compound; space group; system; theory; theoretical band gap [eV]
tetragonal CaRh₂GaSi (100); P4/nmm; 6.2 Å film; HISS; 0.00